DFT results

With DFT (LDA), we obtain for Ni3PdIn8 [Pm-3m] an enthalpy of mixing ΔH_mix from the Fm-3m end members PdIn2 and NiIn2 of 3.442 meV atom⁻¹.